{"compound": "Ba0.5Sr0.5TiO3/La0.5Y0.5Al0.75Ga0.25O3 heterojunction grown on NdGaO3(001)", "method": "a dielectric-dependent hybrid+SOC", "remark": "this method failed a lab check: barrier for electrons", "CBO (La0.5Y0.5Al0.75Ga0.25O3 − Ba0.5Sr0.5TiO3) [eV]": 3.049}
{"compound": "β-(Al0.125Ga0.875)2O3/β-(Al0.625Ga0.375)2O3 heterojunction grown on β-Al0.75In0.25GaO3(010)", "method": "a dielectric-dependent hybrid+SOC", "CBO (β-(Al0.625Ga0.375)2O3 − β-(Al0.125Ga0.875)2O3) [eV]": 1.023, "theoretical band gap E_g of β-(Al0.125Ga0.875)2O3 [eV]": 5.261, "theoretical band gap E_g of β-(Al0.625Ga0.375)2O3 [eV]": 6.400}
{"compound": "gallium antimonide/aluminum antimonide heterojunction grown on InAs(001)", "method": "HSE06+SOC", "CBO (AlSb − GaSb) [eV]": 0.361, "VBO (GaSb − AlSb) [eV]": 0.449, "theoretical band gap E_g of GaSb [eV]": 0.610, "theoretical band gap E_g of AlSb [eV]": 1.419, "expt.": "the interface of GaSb with AlSb: conduction band offset = 0.487 eV (AlSb's edge is the higher, 300 K), valence band offset = 0.39 eV (in size, (100) face, AlSb on GaSb(100), photoemission)"}
{"compound": "β-Al1.25Ga0.75O3/β-Al0.5In0.25Ga1.25O3 on β-Ga2O3(010)", "method": "a dielectric-dependent hybrid+SOC", "CBO (β-Al0.5In0.25Ga1.25O3 − β-Al1.25Ga0.75O3) [eV]": -1.043, "theoretical band gap E_g of β-Al1.25Ga0.75O3 [eV]": 6.367, "theoretical band gap E_g of β-Al0.5In0.25Ga1.25O3 [eV]": 5.172}
{"compound": "Al0.8125Ga0.1875As0.0625Sb0.9375/indium arsenide heterojunction grown on GaSb(001)", "method": "HSE06+SOC", "CBO (InAs − Al0.8125Ga0.1875As0.0625Sb0.9375) [eV]": -1.402, "VBO (Al0.8125Ga0.1875As0.0625Sb0.9375 − InAs) [eV]": 0.233, "theoretical band gap E_g of Al0.8125Ga0.1875As0.0625Sb0.9375 [eV]": 1.432, "theoretical band gap E_g of InAs [eV]": 0.263}
{"compound": "In0.375Ga0.625As0.125P0.875/AlGaAs (Al fraction 0.875) heterojunction grown on GaAs(001)", "method": "HSE06+SOC", "CBO (Al0.875Ga0.125As − In0.375Ga0.625As0.125P0.875) [eV]": 0.033, "VBO (In0.375Ga0.625As0.125P0.875 − Al0.875Ga0.125As) [eV]": 0.104, "theoretical band gap E_g of In0.375Ga0.625As0.125P0.875 [eV]": 1.828, "theoretical band gap E_g of Al0.875Ga0.125As [eV]": 1.965}
{"compound": "Al0.8125Ga0.1875As0.625Sb0.375/In0.5Al0.5As on InP(001)", "method": "HSE06+SOC", "CBO (In0.5Al0.5As − Al0.8125Ga0.1875As0.625Sb0.375) [eV]": -0.379, "VBO (Al0.8125Ga0.1875As0.625Sb0.375 − In0.5Al0.5As) [eV]": 0.286, "theoretical band gap E_g of Al0.8125Ga0.1875As0.625Sb0.375 [eV]": 1.522, "theoretical band gap E_g of In0.5Al0.5As [eV]": 1.429}
{"compound": "strontium titanate/SrHf0.5Ti0.5O3 heterojunction grown on SrHf0.5Ti0.5O3(001)", "method": "a dielectric-dependent hybrid+SOC", "remark": "this method failed a lab check: barrier for electrons", "CBO (SrHf0.5Ti0.5O3 − SrTiO3) [eV]": 0.815}
{"compound": "AlGaAs (Al fraction 0.4375)/germanium heterojunction grown on Ge(110)", "method": "HSE06+SOC", "remark": "this method failed a lab check: barrier for electrons", "CBO (Ge − Al0.4375Ga0.5625As) [eV]": -0.332}
{"compound": "CdMgTe (Cd fraction 0.9375)/HgMgTe (Hg fraction 0.25) heterojunction grown on MgTe(001)", "method": "HSE06+SOC", "CBO (Hg0.25Mg0.75Te − Cd0.9375Mg0.0625Te) [eV]": 0.165, "VBO (Cd0.9375Mg0.0625Te − Hg0.25Mg0.75Te) [eV]": 0.326, "theoretical band gap E_g of Cd0.9375Mg0.0625Te [eV]": 1.353, "theoretical band gap E_g of Hg0.25Mg0.75Te [eV]": 1.844}
{"compound": "Al0.75Ga0.25As0.8125P0.1875/aluminum arsenide heterojunction grown on GaAs(001)", "method": "HSE06+SOC", "CBO (AlAs − Al0.75Ga0.25As0.8125P0.1875) [eV]": -0.044, "VBO (Al0.75Ga0.25As0.8125P0.1875 − AlAs) [eV]": 0.074, "theoretical band gap E_g of Al0.75Ga0.25As0.8125P0.1875 [eV]": 1.941, "theoretical band gap E_g of AlAs [eV]": 1.971}
{"compound": "AlAsSb (Sb fraction 0.4375)/Al0.1875Ga0.8125As0.5625Sb0.4375 heterojunction grown on InP(001)", "method": "HSE06+SOC", "CBO (Al0.1875Ga0.8125As0.5625Sb0.4375 − AlAs0.5625Sb0.4375) [eV]": -0.204, "VBO (AlAs0.5625Sb0.4375 − Al0.1875Ga0.8125As0.5625Sb0.4375) [eV]": -0.414, "theoretical band gap E_g of AlAs0.5625Sb0.4375 [eV]": 1.553, "theoretical band gap E_g of Al0.1875Ga0.8125As0.5625Sb0.4375 [eV]": 0.935}
{"compound": "germanium/InAlAs (In fraction 0.0625) heterojunction grown on GaAs(110)", "method": "HSE06+SOC", "remark": "this method failed a lab check: barrier for electrons", "CBO (In0.0625Al0.9375As − Ge) [eV]": 0.030}
{"compound": "InAlSb (In fraction 0.75)/InAsSb (Sb fraction 0.5625) heterojunction grown on In0.75Al0.25Sb(001)", "method": "HSE06+SOC", "remark": "a layer has next to no gap", "CBO (InAs0.4375Sb0.5625 − In0.75Al0.25Sb) [eV]": -0.665, "VBO (In0.75Al0.25Sb − InAs0.4375Sb0.5625) [eV]": 0.018, "theoretical band gap E_g of In0.75Al0.25Sb [eV]": 0.529, "theoretical band gap E_g of InAs0.4375Sb0.5625 [eV]": -0.118}
{"compound": "ZnSeTe (Te fraction 0.0625)/magnesium sulfide heterojunction grown on GaAs(001)", "method": "HSE06+SOC", "CBO (MgS − ZnSe0.9375Te0.0625) [eV]": 0.544, "VBO (ZnSe0.9375Te0.0625 − MgS) [eV]": 1.811, "theoretical band gap E_g of ZnSe0.9375Te0.0625 [eV]": 2.180, "theoretical band gap E_g of MgS [eV]": 4.534}
{"compound": "zinc selenide/ZnMgS (Zn fraction 0.0625) heterojunction grown on ZnSe(001)", "method": "HSE06+SOC", "CBO (Zn0.0625Mg0.9375S − ZnSe) [eV]": 0.503, "VBO (ZnSe − Zn0.0625Mg0.9375S) [eV]": 1.559, "theoretical band gap E_g of ZnSe [eV]": 2.323, "theoretical band gap E_g of Zn0.0625Mg0.9375S [eV]": 4.385}